Formula & Symmetry & Case & Theory & Result \\
\hline
monoclinic Cs$_{2}$Hg(CO$_{3}$)$_{2}$ & C2/m, no. 12 & - & r2SCAN & principal EFG component V$_{zz}$ at the Hg site 61.8 ×10²¹ V/m²; EFG asymmetry parameter η at the Hg site 0.18 \\
rhombohedral SrCaIrGa & R3m, no. 160 & - & r²SCAN+rVV10 & principal EFG component V$_{zz}$ at the Ir site 14.4 ×10²¹ V/m²; EFG asymmetry parameter η at the Ir site 0.00; Ir quadrupolar coupling constant C$_{Q}$ (absolute value) 283 MHz; maximum iridium nuclear quadrupole resonance (NQR) frequency 142 MHz \\
tetragonal Sr$_{2}$LaAu & P4mm, no. 99 & - & r2SCAN & Au quadrupolar coupling constant C$_{Q}$ (absolute value) 46.3 MHz; maximum gold nuclear quadrupole resonance (NQR) frequency 23.2 MHz \\
orthorhombic CsBiNb2O7 & Pmc21 & - & r2SCAN & Cs a-axis RMS displacement at 298 K 0.163 Å; rms displacement of Cs along the b axis at 298 K 0.116 Å; rms displacement of Cs along c at 298 K 0.122 Å; Bi a-axis RMS displacement at 298 K 0.109 Å; rms displacement of Bi along the b axis at 298 K 0.083 Å; rms displacement of Bi along c at 298 K 0.074 Å \\
trigonal K$_{3}$YOs$_{2}$O$_{9}$ & P$\bar{3}$m1, no. 164 & 189Os Mössbauer spectrum & r2SCAN & Os quadrupole coupling constant -0.94 mm/s; principal EFG component V$_{zz}$ at the Os site -1.32 ×10²¹ V/m²; EFG asymmetry parameter η at the Os site 0.00 \\
rhombohedral KZn2(BO3)Br2 & No. 155 & positive charge carriers (holes) & HSE06 with spin–orbit coupling & S (900 K, doping 1e+18 cm⁻³) 796 μV/K; S (900 K, doping 1e+19 cm⁻³) 598 μV/K; S (900 K, doping 1e+20 cm⁻³) 400 μV/K; S (900 K, doping 1e+21 cm⁻³) 213 μV/K \\
Sb(0001) on NaF(110) (rock salt structure) & - & - & r²SCAN+rVV10 & separation between the metal and substrate slabs 2.84 Å \\
orthorhombic Zr$_{6}$BCl$_{14}$ & Cmce, no. 64 & - & r2SCAN & net magnetization 0.00 μB/atom \\
MgIrO4 & Pnc2 & - & r2SCAN & square root of the per-axis mean-square displacement (MSD) of Mg at 0 K 0.050 Å; square root of the per-axis mean-square displacement (MSD) of Ir at 0 K 0.024 Å; square root of the per-axis mean-square displacement (MSD) of O at 0 K 0.052 Å \\
orthorhombic Mg$_{3}$Rh$_{5}$ & Cmmm, no. 65 & - & r²SCAN with spin–orbit coupling & magnetocrystalline anisotropy energy per unit volume 0.33 MJ/m³; MAE 0.24 meV per magnetic atom \\
hexagonal Y$_{3}$AuIn$_{3}$Ge$_{2}$ & P$\bar{6}$2m, no. 189 & 197Au Mössbauer spectrum & r2SCAN & Au Mössbauer ΔE$_{Q}$ -0.76 mm/s; principal EFG component V$_{zz}$ at the Au site -7.20 ×10²¹ V/m²; EFG asymmetry parameter η at the Au site 0.00 \\
monoclinic Co$_{3}$FeO$_{8}$ & Cc, no. 9 & - & r²SCAN+U & O a-axis RMS displacement at 298 K 0.069 Å; rms displacement of O along the b axis at 298 K 0.069 Å; rms displacement of O along c at 298 K 0.077 Å \\